R8 germanium, (11-20) surface plane, 12.5 Å film, hydrogen-capped / DFT-LDA (remark: doubtful: it includes the strain energy of another functional's geometry) / surface energy relative to the bulk and H2 molecules 0.328 J/m²
TiCo in Pm-3m, no. 221 / EAM (force field) / volume 14 Å³/atom